Simulation summary

* CsHF (C2/m), [100] axis strained uniaxially by +0.75%: DFT-PBEsol ε(0) 7